CaLaRuNi (Amm2)
functional: LDA
volume: 21.4 Å³ per atom

HfZrMoZn (P4mm)
functional: r²SCAN
computed E_g: 0.00 eV

tetragonal Ca2La4Pd3Pt3 (I4/mmm, #139)
functional: mBEEF
remark: doubtful: it includes the strain energy of another functional's geometry
enthalpy of formation: -0.96 eV per atom

Mo3WO12 (Cm)
functional: GLLB-SC
computed direct band gap: 2.718 eV

orthorhombic PtGeSi (Imm2, #44)
functional: OFR2
computed E_g: 0.00 eV

BeCuP (F-43m)
functional: HSE06
volume: 12.7 Å³ per atom

trigonal MgBeSbH (P3m1, #156)
functional: WC
D(E) averaged from about 0.2 eV below to about 0.2 eV above E_F: 0.130 states/eV per atom

RbSnP (R3m)
functional: PET-MAD-S 1.6 (machine-learned potential)
enthalpy of formation: -0.44 eV per atom